Computed values

crystal & space group & theory & result \\
\hline
MgIrAs & P-62m & DFT (r2SCAN) & mean Bader basin volume (Mg) 5.5 Å³; mean Bader basin volume (Ir) 21.9 Å³; mean Bader basin volume (As) 20.7 Å³ \\
tetragonal Am₂Cu₃Ca₄O₈Cl₄ & I4/mmm & r2SCAN+U+rVV10 & mean Bader basin volume (Ca) 12.3 Å³; mean Bader basin volume (Cu) 9.8 Å³; mean Bader basin volume (Am) 16.3 Å³; mean Bader basin volume (O) 11.8 Å³; mean Bader basin volume (Cl) 26.4 Å³ \\
SrCaCu4Al2 & P-6m2 & DFT (r2SCAN) & mean Bader basin volume (Sr) 21.6 Å³; mean Bader basin volume (Ca) 15.4 Å³; mean Bader basin volume (Cu) 23.7 Å³; mean Bader basin volume (Al) 14.9 Å³ \\
tetragonal CoFe₄Cr & P4/mmm & DFT (r2SCAN) & mean Bader basin volume (Cr) 11.2 Å³; mean Bader basin volume (Fe) 11.7 Å³; mean Bader basin volume (Co) 11.9 Å³ \\
monoclinic Cu₂Na₃RbP₂ & Pm & DFT (r2SCAN) & mean Bader basin volume (Rb) 26.1 Å³; mean Bader basin volume (Na) 10.8 Å³; mean Bader basin volume (Cu) 21.1 Å³; mean Bader basin volume (P) 38.3 Å³ \\
orthorhombic Zn₂RhSc₆ & Immm & DFT (r2SCAN) & mean Bader basin volume (Sc) 15.4 Å³; mean Bader basin volume (Rh) 38.0 Å³; mean Bader basin volume (Zn) 26.2 Å³ \\
tetragonal Al₆AgBa & P4/mmm & DFT (r2SCAN) & mean Bader basin volume (Ba) 26.2 Å³; mean Bader basin volume (Ag) 30.3 Å³; mean Bader basin volume (Al) 19.3 Å³ \\
monoclinic AuK₅Br₄ & C2/m & r2SCAN+rVV10 & mean Bader basin volume (K) 21.9 Å³; mean Bader basin volume (Au) 51.0 Å³; mean Bader basin volume (Br) 47.7 Å³ \\
orthorhombic Ru₂ThB₂ & Fddd & DFT (r2SCAN) & mean Bader basin volume (Th) 21.3 Å³; mean Bader basin volume (Ru) 17.0 Å³; mean Bader basin volume (B) 9.5 Å³ \\
triclinic RbH₂I₃O₉ & P1 & DFT (r2SCAN) & mean Bader basin volume (Rb) 26.3 Å³; mean Bader basin volume (H) 1.5 Å³; mean Bader basin volume (I) 16.3 Å³; mean Bader basin volume (O) 16.5 Å³ \\
orthorhombic FeEu₃O₆ & Cmc2₁ & r2SCAN+U & mean Bader basin volume (Eu) 15.1 Å³; mean Bader basin volume (Fe) 10.3 Å³; mean Bader basin volume (O) 14.3 Å³ \\
orthorhombic Mo₆W₃V₂Nb & Cmmm & DFT (r2SCAN) & mean Bader basin volume (Nb) 15.5 Å³; mean Bader basin volume (V) 11.8 Å³; mean Bader basin volume (W) 16.3 Å³; mean Bader basin volume (Mo) 16.3 Å³ \\
orthorhombic IrMo₂B₂ & Pnnm & DFT (r2SCAN) & mean Bader basin volume (Mo) 12.1 Å³; mean Bader basin volume (Ir) 16.6 Å³; mean Bader basin volume (B) 7.5 Å³ \\
tetragonal ZnRhGe & P4/nmm & DFT (r2SCAN) & mean Bader basin volume (Rh) 17.3 Å³; mean Bader basin volume (Zn) 12.6 Å³; mean Bader basin volume (Ge) 14.5 Å³ \\
rhombohedral ordered YTe₀.₅Se₀.₅ & R3m & r2SCAN+rVV10 & mean Bader basin volume (Y) 17.3 Å³; mean Bader basin volume (Te) 38.9 Å³; mean Bader basin volume (Se) 31.6 Å³ \\
Cs4KI5 & I4/mmm & r2SCAN+rVV10 & mean Bader basin volume (Cs) 41.8 Å³; mean Bader basin volume (K) 26.1 Å³; mean Bader basin volume (I) 64.7 Å³ \\
cubic Ni₄MgCe & F-43m & DFT (r2SCAN) & mean Bader basin volume (Ce) 18.7 Å³; mean Bader basin volume (Mg) 5.9 Å³; mean Bader basin volume (Ni) 14.9 Å³ \\
HfRh4Zn3 & P4/mmm & DFT (r2SCAN) & mean Bader basin volume (Hf) 11.8 Å³; mean Bader basin volume (Rh) 17.1 Å³; mean Bader basin volume (Zn) 11.0 Å³ \\
tetragonal Al₂EuTe₄ & P4/nbm & r2SCAN+rVV10 & mean Bader basin volume (Eu) 23.2 Å³; mean Bader basin volume (Al) 8.0 Å³; mean Bader basin volume (Te) 45.8 Å³ \\
cubic ZrSrF₆ & Fm-3m & DFT (r2SCAN) & mean Bader basin volume (Sr) 17.9 Å³; mean Bader basin volume (Zr) 9.8 Å³; mean Bader basin volume (F) 18.2 Å³ \\
monoclinic NaH₃As₂O₇ & C2/m & DFT (r2SCAN) & mean Bader basin volume (Na) 8.4 Å³; mean Bader basin volume (H) 1.8 Å³; mean Bader basin volume (As) 6.8 Å³; mean Bader basin volume (O) 16.6 Å³ \\
orthorhombic NiSe₂O₅ & Pbcn & r2SCAN+U & mean Bader basin volume (Ni) 9.2 Å³; mean Bader basin volume (Se) 13.7 Å³; mean Bader basin volume (O) 13.7 Å³ \\
rhombohedral Ga₂Ir₃S₂ & R-3m & DFT (r2SCAN) & mean Bader basin volume (Ir) 17.8 Å³; mean Bader basin volume (Ga) 12.6 Å³; mean Bader basin volume (S) 17.2 Å³ \\
cubic In₈Sr₁₉N₇ & Fm-3m & r2SCAN+rVV10 & mean Bader basin volume (Sr) 21.6 Å³; mean Bader basin volume (In) 48.1 Å³; mean Bader basin volume (N) 20.9 Å³ \\
monoclinic Zr₂Hf₅N₂ & C2/m & DFT (r2SCAN) & mean Bader basin volume (Hf) 19.9 Å³; mean Bader basin volume (Zr) 19.7 Å³; mean Bader basin volume (N) 12.1 Å³ \\
Zn4SeS3 & R3m & DFT (r2SCAN) & mean Bader basin volume (Zn) 13.5 Å³; mean Bader basin volume (Se) 29.2 Å³; mean Bader basin volume (S) 26.5 Å³ \\
monoclinic C₃H₄Cl₂CuN₂S & P2₁/c & r2SCAN+rVV10 & mean Bader basin volume (Cu) 10.9 Å³; mean Bader basin volume (C) 9.4 Å³; mean Bader basin volume (N) 11.0 Å³; mean Bader basin volume (H) 5.2 Å³; mean Bader basin volume (S) 22.8 Å³; mean Bader basin volume (Cl) 28.9 Å³ \\
orthorhombic AgBaGe₂ & Cmcm & DFT (r2SCAN) & mean Bader basin volume (Ba) 27.0 Å³; mean Bader basin volume (Ag) 22.2 Å³; mean Bader basin volume (Ge) 25.5 Å³ \\
monoclinic NpAg₂Cs₂Te₄ & C2/m & r2SCAN+rVV10 & mean Bader basin volume (Cs) 38.7 Å³; mean Bader basin volume (Ag) 22.2 Å³; mean Bader basin volume (Np) 22.4 Å³; mean Bader basin volume (Te) 42.5 Å³ \\
Pt6Sn2B & C2/m & DFT (r2SCAN) & mean Bader basin volume (Pt) 18.2 Å³; mean Bader basin volume (Sn) 14.9 Å³; mean Bader basin volume (B) 5.8 Å³ \\
monoclinic SbSe₂ & Cm & r2SCAN+rVV10 & mean Bader basin volume (Sb) 24.4 Å³; mean Bader basin volume (Se) 29.6 Å³ \\
tetragonal HgK₃Br₅ & I4/mcm & r2SCAN+rVV10 & mean Bader basin volume (K) 22.1 Å³; mean Bader basin volume (Hg) 24.8 Å³; mean Bader basin volume (Br) 40.2 Å³ \\